Computed values

[GGA-PBEsol] AgNa2YCl6 in R3, #146 (remark: doubtful): direction-averaged hole mass mh (harmonic mean) = 3.201 mₑ
[GLLB-SC] PbCd4Se5 in Imm2, #44: direction-averaged hole mass mh (harmonic mean) = 2.133 mₑ